r2SCAN on HSE06 geometries run on InGaZnO4 [P2/m, No. 10], Sn–vacancy defect pair (Sn(In)–V(In)), row-wise Ga–Zn order, spin-1/2 centre of charge -1, on the In site with 6 In–O bonds averaging 2.19 Å and the In site with 6 In–O bonds averaging 2.19 Å, symmetry close to C1 finished: total gallium spin population = 0.00 electrons, total indium spin population = -0.01 electrons, total oxygen spin population = 0.99 electrons, total tin spin population = 0.00 electrons, total zinc spin population = 0.03 electrons
r2SCAN+rVV10 run on polar orthorhombic (Pca21) HfO2 with Si on 6.25% of the cation sites, with the dopants filling adjacent cation planes in turn, normal to the polar phase's c axis, stress-free, Hf30Si2O64 cell finished: mean Born dynamical charge of Si = 3.98 e, mean Born dynamical charge of Hf = 5.17 e, mean Born dynamical charge of O = -2.55 e
r2SCAN+rVV10 run on organosilicate glass (SiCOH) with one methyl group to each Si (modelled as Si22C22O33H66), one triplet O2 molecule, at one cell's lowest site, centred 1.1 Å from the nearest atom of the undisturbed glass, closest contact O to H 2.60 Å, at rest (remark: the glass is a bond-switching model; the search can miss sites where the gas takes an electron or reacts) finished: largest harmonic wavenumber of the guest species with the host immobilized = 1640 cm-1, 2nd highest harmonic normal-mode frequency of the gas species with the glass network fixed = 110 cm-1, 3rd highest harmonic vibrational wavenumber of the guest in the rigid glass = 90 cm-1, harmonic wavenumber ν̃ of the 4th highest guest mode in a rigid glass matrix = 80 cm-1, harmonic wavenumber ν̃ of the 5th highest guest mode in a rigid glass matrix = 50 cm-1, harmonic wavenumber ν̃ of the 6th highest guest mode in a rigid glass matrix = 50 cm-1
PBEsol ΔSCF on r2SCAN+rVV10 geometries run on α-cristobalite SiO2(101) with 4.9 single silanols per nm², N atom (in C2H7NSi; bonded to 2 C and Si; accepting an H bond from O) of the adsorbed product of the step O-SiH(NMe2)2* + H → O-SiH(NMe2)* + HNMe2 (earlier: SiH(NMe2)3 binds at O-H and loses NMe2 as HNMe2), coverage 0.61 per nm² (remark: not checked against measurements; the product may have lower forms) finished: N 1s core-level shift relative to N bonded to 2 C and Si in gas-phase SiH(NMe2)3 = 1.03 eV
r2SCAN+rVV10 run on Si3N4 in the amorphous state, one Ar atom, energetically preferred site in one glass model, centered 2.69 Å from the nearest atom of the unperturbed network, closest approach Ar–N at 2.77 Å, guest at rest (remark: a learned potential made the glass) finished: Bader charge on Ar = -0.04 e, Δr_max of the host atoms = 0.10 Å, strain energy E_strain of the host glass = 0.12 eV
r2SCAN run on amorphous In-Zn oxide (In:Zn = 2:1), O atom (neighbours Zn at 1.98 Å (which has 4 O), Zn at 2.03 Å (5 O), In at 2.21 Å (6 O), In at 2.30 Å (5 O); 2.4 Å from the defect) at interstitial H (charge 0; as H on metal; nearest metals Zn at 1.7 Å, In at 2.3 Å, Zn at 2.4 Å, Zn at 2.6 Å and In at 3.2 Å) (remark: a learned potential made the glass; the structure isn't a minimum in HSE06; this form is never the stable one in HSE06) finished: spin-up minus spin-down s-electron count in the atomic PAW sphere = 0.003 electrons, l = 1 projected spin population in the atom's PAW augmentation sphere = 0.080 electrons
r2SCAN run on amorphous phase of In-Ga-Zn-O with 2:1:2 cation stoichiometry, In atom (neighbours O at 2.08, 2.13, 2.19, 2.26, 2.28 and 2.29 Å; nearest metal Ga at 3.00 Å; 3.1 Å from the defect) at interstitial H (charge +1; as a hydroxyl; nearest metals Ga at 2.3 Å, Ga at 2.3 Å, Zn at 2.7 Å, In at 2.8 Å and Zn at 3.0 Å) (remark: such values missed their lab check, which had only other elements; a learned potential made the glass) finished: C_Q(¹¹⁵In) = 180 MHz, asymmetry parameter of the nuclear quadrupole interaction = 0.57
ωB97M-V/SMD//B3LYP-D4 run on aqueous-phase silicon–nitrogen bond cleavage by HF in hydrogen-rich nitride or polysilazane modeled as the SiH2(NH2)–NHSiH3 cluster, 3 extra explicit H2O, [etchant] = 1 M, associative pathway (remark: this method missed its lab check; in ωB97M-V/SMD it lies below a neighboring minimum, so is no barrier from that side) finished: ΔG(separated reactants → Si-N cleavage TS3) at 25 °C = -46.6 kJ/mol
rev-vdW-DF2 run on Bi_6/m-HfO2(-111) (clean surface), putative global minimum, unreacted with the surface (remark: the same calculation in r2SCAN+rVV10 missed its lab check) finished: cluster binding energy per atom vs. separated adatoms on the surface (positive = bound) = 1.39 eV, detachment energy of one atom to an isolated adatom = 1.73 eV, binding energy per atom relative to free atoms (positive = bound) = 2.46 eV, fragmentation energy into adsorbed clusters of 4 and 2 atoms = 0.67 eV, fragmentation energy into adsorbed clusters of 3 and 3 atoms = 1.00 eV
r2SCAN run on N on O's site in amorphous In-Ga-Zn oxide (In:Ga:Zn = 2:1:1), charge +1, as N bonded to an O, with O bonded to Ga at 1.93 Å, In at 2.23 Å, and N bonded to Zn at 1.96 Å, Zn at 1.97 Å, In at 2.31 Å, In at 2.45 Å (remark: a learned potential made the glass) finished: bond length d(O-N) = 1.556 Å, maximum harmonic wavenumber ν̃_max of the defect atoms, host held fixed = 754 cm-1, Bader charge of that O = -0.91 e, Bader charge of that N = -0.92 e
RPBE//rev-vdW-DF2 run on reaction Zn(C2H5)(acac)* → Zn(acac)* + C2H5* on Ru(0001), acac: acetylacetonate finished: forward barrier Ea,fwd, referenced to the adsorbed reactant = 0.36 eV, transition-state energy referenced to the vapour-phase reactant = 0.41 eV
r2SCAN run on zinc-blende ZnSe [F-43m], Mg on Zn's site, neutral finished: interatomic separation r(Mg-Se) for the 4 Se atoms closest to Mg = 2.54 Å, radial force constant kr between Mg and each of its 4 nearest Se neighbours = 4.4 eV/Å²
PBEsol run on perovskite CaTiO3 with 1 N and 1 F both substituting for O per 8 formula units, lowest-energy configuration found, zero stress, space group P1, pseudocubic axes a ≤ b ≤ c, single-domain response at 0 K and constant strain (remark: the same calculation in r2SCAN+rVV10 missed its lab check; functionals disagree on how polar it is; the cell is polar, so this may be a frozen ferroelectric's response; r2SCAN+rVV10 overestimates undoped CaTiO3's permittivity) finished: dielectric constant along b between fields of ±1 MV/cm = 136, P_ind along b (E = 1 MV/cm, stiffer sense) = 11.40 μC/cm², energy-storage density W at E = 1 MV/cm (E ∥ b, stiffer polarity) = 5.05 J/cm³, P_ind along b at 1 MV/cm (softer field polarity) = 12.53 μC/cm², stored energy density at 1 MV/cm along the b axis for the softer field polarity = 5.54 J/cm³
ωB97M-V//PBE0-D3(BJ) in PySCF run on gas-phase reaction Rh(allyl)(C2H4)2 + H2 → RhH(C2H4)2 + propene (remark: not checked against measurements) finished: enthalpy of reaction at 298 K = 63.0 kJ/mol
r2SCAN-D4//ωB97X-D3(BJ) run on the gas-phase dissociative ionization e⁻ + WH2Cl4 → WH2Cl3 + Cl⁺ + 2 e⁻ (remark: not checked against measurements; a structure keeps a stray imaginary mode) finished: minimum energy thermochemically required for the reaction at 0 K = 15.94 eV
a collision-limit estimate on PBE0-D3(BJ) run on gas-phase reaction GeH3(OSiMe3) → GeH3 + OSiMe3 (remark: not checked against measurements) finished: log10 of the upper-bound first-order rate constant (s⁻¹) in the high-pressure limit at 200 °C = -27.5, log10 of the upper-bound first-order rate constant (s⁻¹) in the high-pressure limit at 300 °C = -19.5, log10 of the upper-bound first-order rate constant (s⁻¹) in the high-pressure limit at 400 °C = -13.9